DFT results

compound	space group	system	theory	remark	result
KAgF4	I4/mcm	neutral K vacancy, 24-atom cell	TM	-	net spin magnetic moment per cell 1 μ_B; highest spin moment of any atom 0.101 μ_B
Ca2MnWN4	Pmn21	neutral antisite Mn on the Ca sublattice (MnCa), 32-atom simulation cell	EV93	-	net spin magnetic moment per cell 5.001 μ_B; highest spin moment of any atom 4.259 μ_B
ordered MgS0.2Se0.8	Immm	P-for-S substitution (PS), sublattice concentration 1/7	HLE16	-	net spin magnetic moment per cell 0.976 μ_B; highest spin moment of any atom 0.359 μ_B
MgAgCl3	P21/m	neutral missing Ag atom (VAg), 40-atom simulation cell	HSE06	doubtful	net spin magnetic moment per cell 1 μ_B
LiBa2AgP2	P-6m2	Pd-for-Li substitution (PdLi), sublattice concentration 1/4	HISS	doubtful	net spin magnetic moment per cell 0.000 μ_B; highest spin moment of any atom 0.093 μ_B
FeSO4	Pmn21	neutral O vacancy (site 1 of 3), 24-atom cell	r2SCAN+rVV10	not the ground state	net spin magnetic moment per cell 16 μ_B; highest spin moment of any atom 3.597 μ_B
MgCrGaS4	Imma	Br substituting for S (next to 1 Cr, 2 Ga and 1 Mg), 1 in 16	HSEsol	doubtful	net spin magnetic moment per cell 13 μ_B
Cd5Zn2Te7	R3m	Bi-for-Te substitution (BiTe) (site 5 of 7), sublattice concentration 1/21	HLE17	doubtful: the moment doesn't fit the electron count, so bands are partly filled on this k-mesh	net spin magnetic moment per cell 0.844 μ_B; highest spin moment of any atom 0.262 μ_B
ZrPtS3Te	P3m1	V substituting for Pt, 1 in 4	LDA	doubtful: the moment doesn't fit the electron count, so bands are partly filled on this k-mesh	net spin magnetic moment per cell 0.791 μ_B; highest spin moment of any atom 0.718 μ_B
MgCd3Sn2O8	Imm2	In-for-Sn substitution (InSn), sublattice concentration 1/4	PBEsol	-	net spin magnetic moment per cell 1 μ_B; highest spin moment of any atom 0.152 μ_B
Na2LaYSe4	P2/m	neutral interstitial La (La_i), 32-atom simulation cell	PBEsol	doubtful: the moment doesn't fit the electron count, so bands are partly filled on this k-mesh	net spin magnetic moment per cell 0.562 μ_B; highest spin moment of any atom 0.060 μ_B
AgNi2GaF8	Cmmm	neutral missing F atom (VF) (3-fold site), 24-atom simulation cell	PBEsol	-	net spin magnetic moment per cell 7 μ_B; highest spin moment of any atom 1.586 μ_B
In3Se4	R-3m	Re-for-In substitution (ReIn) (3-fold site), sublattice concentration 1/12	HSE06	doubtful: the k-mesh, or the interpolation on it, may be too coarse	net spin magnetic moment per cell 2.6 μ_B; highest spin moment of any atom 2.118 μ_B
In7FeSe8	P3m1	short dopant–dopant distance	LDA	-	net spin magnetic moment per cell 8 μ_B; highest spin moment of any atom 3.134 μ_B
stannite Cu2HgGeS4	I-42m	Co substituting for Hg, 1 in 4	PBEsol	-	net spin magnetic moment per cell 2.994 μ_B; highest spin moment of any atom 1.986 μ_B
MgCdIn4O8	R3m	neutral antisite Mg on the In sublattice (MgIn) (6-fold site), 28-atom simulation cell	vdW-DF2	doubtful: a missing or small moment may come from starting with too little spin, or none	net spin magnetic moment per cell 0.000 μ_B; highest spin moment of any atom 0.000 μ_B